Simulation summary

With PBEsol on r2SCAN+rVV10 geometries, we obtain for perovskite SrHfO3 with 1 Zn for Hf and 2 La for Sr in 8 formula units (lowest arrangement found, stress-free, space group P1, pseudocubic axes a ≤ b ≤ c) (remark: not checked against measurements) a mean Born dynamical charge of hafnium in the a direction of 5.54 e, a mean Born charge of hafnium in the b direction of 5.53 e, an average c-axis Born charge of hafnium of 5.57 e, a mean Born dynamical charge of zinc in the a direction of 2.64 e, a mean Born charge of zinc in the b direction of 2.61 e and an average c-axis Born charge of zinc of 2.52 e.